[B3LYP-D4/C-PCM with 12 explicit outer waters] aqueous [Ga(C2H7O7P2)(H2O)4]²⁺ ion, octahedral, singlet, ligand bound by 2 phosphoryl O, protonated at alcohol O and phosphoryl O ×3; ligand, in any protonation state: 1-hydroxyethane-1,1-diphosphonate: mean Ga–O_phosphoryl distance = 1.954 angstrom, ⟨r(Ga–OH2)⟩ = 2.020 angstrom, nHB donated to outer-shell waters = 11, number of hydrogen bonds accepted from outer-sphere water molecules = 5